formula  method  interface energy [J/m²]
TiSi2/Ga2AsSb(110) Schottky junction  r²SCAN  1.36
VNi2/InP(001) Schottky junction  r²SCAN  0.16
Mo2S3 on AlGaN2(000-1)  r²SCAN  2.05
AuGa2/AlN(000-1) Schottky junction  r²SCAN  1.67
Nb3Ga/6H-SiC(000-1) Schottky junction  r²SCAN  1.43
NbO/InAlAs2(001) Schottky junction  r²SCAN  -0.56
ScZn on AlN(000-1)  r²SCAN  1.30
Nb3Ga/N-terminated diamond(001) Schottky junction  r²SCAN  2.25
VSi2/Si(001) Schottky junction, with interfacial Zn  r²SCAN  1.69
Zr3Cu4Si2/GaN(0001) Schottky junction  r²SCAN  -0.42
TiGa3 on 3C-SiC(110)  r²SCAN  2.27
Zr3Au/diamond(001) Schottky junction  r²SCAN  3.43
AuZn/ZnO(0001) Schottky junction  r²SCAN  0.85
Nb3Ga on SiGe(110)  r²SCAN  0.30
IrGa/ZnS(001) Schottky junction  r²SCAN  0.82
ErSi/Si(111) Schottky junction, with interfacial Se  r²SCAN  0.46
Ir/AlN(10-10) Schottky junction  r²SCAN  3.23
Sc5Si3 on Si(110), with segregated Sb  r²SCAN  0.72
IrTe2 on Ga2AsSb(110)  r²SCAN  0.17
TiPt8/c-BN(110) Schottky junction  r²SCAN  3.30
Pd2Ge/Ge(110) Schottky junction  r²SCAN  0.91
Nb3Sn/AlGaAs2(110) Schottky junction  r²SCAN  0.82
TaNi3 on BP(001)  r²SCAN  1.40
Re on In2AsP(110)  r²SCAN  1.20
V3B2 on Si(001)  r²SCAN  1.17
La/SiGe(001) Schottky junction  r²SCAN  -2.47
Ta2C on β-Ga2O3(010)  r²SCAN  1.21
Y/GaP(110) Schottky junction  r²SCAN  -3.47
LuB2/Si(110) Schottky junction  r²SCAN  1.21
PtSi/Ga2AsP(001) Schottky junction  r²SCAN  0.72
Cd/AlN(10-10) Schottky junction  r²SCAN  1.83
Tb/Ga2AsP(001) Schottky junction  r²SCAN  -3.96